(110) rock-salt KCl surface [Fm-3m, cubic], 11.3 Å thick film | PBE | mean nearest-neighbor separation 3.110 Å | distance between the top and bottom atomic planes of the slab 8.937 Å | shortest interatomic contact 3.077 Å
TlCu2Te2 [I4/mmm, tetragonal], neutral Tl vacancy, 25-atom cell, chemical potentials of the pure elements | BLYP (remark: doubtful: it includes the strain energy of another functional's geometry) | formation energy E_f -0.04 eV